Calculated properties

Formula, Symmetry, System, Method, Remark, Electron effective mass [electron masses]
rhombohedral WSnAg2O6, "R3, rhombohedral", -, r2SCAN meta-GGA, -, 0.58
monoclinic Cd4BeMgS6, "Cm, monoclinic", in the unit cell of MgBeHg4S6, HSE06 hybrid DFT, -, 0.22
rhombohedral SrSiF6, "R-3, rhombohedral", -, r2SCAN meta-GGA, -, 0.54
triclinic C18H16N2O4, "P-1, triclinic", -, r2SCAN+D3(BJ), doubtful, 2.96
orthorhombic InB3N4, "Amm2, orthorhombic", "+1.5% biaxial strain in (010), no Poisson relaxation", DFT (PBEsol), doubtful: two programs disagree under PBEsol, 0.87
triclinic C10H34N4Li2O22P4, "P-1, triclinic", -, DFT (PBEsol), doubtful, 7.86
Al4CO4, Cmc21, "+2% biaxial strain in the (001) plane, other dimensions held", LAK, -, 0.39
orthorhombic GaSCl, "Amm2, orthorhombic", -, SCAN+rVV10, -, 0.31